Simulation summary

PBE0 gives interstitial Cu in monoclinic HfO2 [P21/c] a triple donor level (3+/2+) above Ev of 0.96 eV, a double donor level (2+/+) above Ev of 2.79 eV and a transition level (+/−) above Ev of 5.25 eV.
r2SCAN+rVV10 with HSE06 band edges predicts that the point defect Co_{Sc} in YScSe3 [#12] (2a (0, 0, 0)) has an acceptor level (0/−) above Ev of 0.56 eV, an acceptor level (0/−) below Ec of 0.88 eV, a double acceptor level (−/2−) above Ev of 1.41 eV and a double acceptor level (−/2−) below Ec of 0.03 eV.
HSE gives the point defect Fe_{In} in tetragonal AgInS2 an acceptor level (0/−) above Ev of 0.99 eV and an acceptor level (0/−) below Ec of 0.54 eV.
HSE predicts that S vacancy in HfS2 [R-3m] (site 6c at 0 0 0.21) (remark: further charges may be stable) has a double donor level (2+/+) above Ev of 1.48 eV and a double donor level (2+/+) below Ec of 0.34 eV.
r2SCAN+rVV10 with HSE06 band edges gives the point defect F_{Se} in KLi2AsSe4 [#121] an acceptor level (0/−) above Ev of 1.11 eV and an acceptor level (0/−) below Ec of 0.68 eV.
HSE predicts that B vacancy in CuBO2 [I-42d] has a triple acceptor level (2−/3−) above Ev of 1.79 eV and a triple acceptor level (2−/3−) below Ec of 1.11 eV.
r2SCAN with HSE06 band edges gives the point defect C_{O} in β-HfMo2O8 [#15] (8f site at (0.15, 0.16, 0.94)) (remark: further charges may be stable) a transition level (4+/3+) above Ev of 2.26 eV, a transition level (4+/3+) below Ec of 2.11 eV, a triple donor level (3+/2+) above Ev of 2.57 eV, a triple donor level (3+/2+) below Ec of 1.81 eV, a double donor level (2+/+) above Ev of 2.91 eV and a double donor level (2+/+) below Ec of 1.47 eV.
DD-RSH-CAM predicts that the point defect V_{As} in NaW2O5(AsO4) [#19] has a donor level (+/0) above Ev of 1.61 eV, a donor level (+/0) below Ec of 3.07 eV, an acceptor level (0/−) above Ev of 2.51 eV, an acceptor level (0/−) below Ec of 2.18 eV, a double acceptor level (−/2−) above Ev of 3.33 eV and a double acceptor level (−/2−) below Ec of 1.36 eV.
DD-RSH-CAM gives Zr on In's site in Bi3InSn2Se8 [C2/m] a donor level (+/0) above Ev of 0.60 eV and a donor level (+/0) below Ec of 0.00 eV.
HSE gives a nearest-neighbor Sb_{Si}–Cl_{i} pair in Si-I (remark: Sb_Si–Cl_i(+2) is lower with its parts further apart) a transition level (2+/0) above Ev of 0.63 eV and a transition level (2+/0) below Ec of 0.51 eV.
HSE predicts that the point defect Ag_{Si} in β-Si3N4 [#176] has a donor level (+/0) above Ev of 0.15 eV, a donor level (+/0) below Ec of 5.62 eV, an acceptor level (0/−) above Ev of 0.97 eV, an acceptor level (0/−) below Ec of 4.80 eV, a double acceptor level (−/2−) above Ev of 1.92 eV and a double acceptor level (−/2−) below Ec of 3.85 eV.
HSE predicts that the point defect Al_{Mg} in CaMgGe [#62] (remark: further charges may be stable) has a donor level (+/0) above Ev of 0.28 eV and a donor level (+/0) below Ec of 0.01 eV.
r2SCAN with HSE06 band edges gives the point defect Ru_{Mg} in LiMg2RuH7 [#194] (remark: further charges may be stable) a transition level (4+/3+) above Ev of 0.68 eV, a transition level (4+/3+) below Ec of 3.87 eV, a triple donor level (3+/2+) above Ev of 1.31 eV, a triple donor level (3+/2+) below Ec of 3.24 eV, a double donor level (2+/+) above Ev of 1.82 eV and a double donor level (2+/+) below Ec of 2.73 eV.
r2SCAN with HSE06 band edges predicts that the point defect V_{Zr} in CaY2ZrO6 [#146] has a double acceptor level (−/2−) above Ev of 1.80 eV, a double acceptor level (−/2−) below Ec of 4.43 eV, a transition level (3−/4−) above Ev of 2.50 eV and a transition level (3−/4−) below Ec of 3.73 eV.
DD-RSH-CAM gives K on Ba's site in Ruddlesden-Popper Ba2ZrO4 [I4/mmm] a donor level (+/0) above Ev of 1.45 eV, a donor level (+/0) below Ec of 4.49 eV, an acceptor level (0/−) above Ev of 1.82 eV and an acceptor level (0/−) below Ec of 4.11 eV.
r2SCAN with HSE06 band edges predicts that the point defect Mg_{i} in α-Mg3N2 (remark: further charges may be stable) has a double donor level (2+/+) above Ev of 2.62 eV, a double donor level (2+/+) below Ec of 0.13 eV, a donor level (+/0) above Ev of 2.72 eV and a donor level (+/0) below Ec of 0.03 eV.
HSE predicts that Ge on B's site in SrB2O4 [Pbcn] (remark: further charges may be stable) has a transition level (+/−) above Ev of 3.30 eV and a transition level (+/−) below Ec of 3.53 eV.
HSE gives the point defect N_{O} in La2Cu2O2TeS [#99] an acceptor level (0/−) above Ev of 0.03 eV and an acceptor level (0/−) below Ec of 2.27 eV.
r2SCAN with HSE06 band edges gives the point defect N_{As} in TaRuAs [#216] (remark: further charges may be stable) a transition level (2+/0) above Ev of 0.08 eV, a transition level (2+/0) below Ec of 1.25 eV, an acceptor level (0/−) above Ev of 0.74 eV, an acceptor level (0/−) below Ec of 0.59 eV, a double acceptor level (−/2−) above Ev of 0.85 eV and a double acceptor level (−/2−) below Ec of 0.48 eV.
r2SCAN with HSE06 band edges gives the point defect Nb_{Mo} in rocksaline MgMoN2 an acceptor level (0/−) above Ev of 0.03 eV and an acceptor level (0/−) below Ec of 1.22 eV.
r2SCAN+rVV10 with HSE06 band edges predicts that the point defect As_{Cl} in Ca3AsCl3 [#221] has a donor level (+/0) above Ev of 0.40 eV, a donor level (+/0) below Ec of 2.33 eV, an acceptor level (0/−) above Ev of 0.81 eV, an acceptor level (0/−) below Ec of 1.91 eV, a double acceptor level (−/2−) above Ev of 1.96 eV and a double acceptor level (−/2−) below Ec of 0.77 eV.
HSE predicts that C on O's site in ferroelectric LiNbO3 [R3c] (remark: further charges may be stable) has a transition level (4+/2−) above Ev of 3.50 eV and a transition level (4+/2−) below Ec of 1.63 eV.
HSE gives the point defect H_{i} in SrAs [#189] (remark: further charges may be stable) a transition level (+/−) above Ev of 0.08 eV and a transition level (+/−) below Ec of 0.57 eV.
HSE gives the point defect Mg_{Al} in AlTaO4 [#12] a donor level (+/0) above Ev of 0.73 eV, a donor level (+/0) below Ec of 5.02 eV, an acceptor level (0/−) above Ev of 0.74 eV and an acceptor level (0/−) below Ec of 5.00 eV.